Computed values

Task: estimate the HSE06 hybrid DFT result for interstitial H near the interface of Al2O3 on As-terminated In0.5Ga0.5As(001) (defect 1.3 Å deep in In0.5Ga0.5As from its bottom As-terminated (001) face (interface 2, with Al2O3), +1 state bonded to 1 As, -1 state to 1 As) (remark: one site in one model; one charge is only metastable; not converged with the cell's size; a charge may be bound only by the small cell; this method missed its lab check; includes rebonding).
Answer: vertical charge transition level above the In0.5Ga0.5As VBM (charge 0 → -1) 0.97 eV, E(q = -1, geometry of q = 0) − E(q = -1, relaxed geometry) 0.37 eV, vertical charge transition level above the In0.5Ga0.5As VBM (charge -1 → 0) 0.19 eV, E(q = 0, geometry of q = -1) − E(q = 0, relaxed geometry) 0.40 eV and configuration coordinate displacement ΔQ for the 0/-1 transition 8.1 amu^½ Å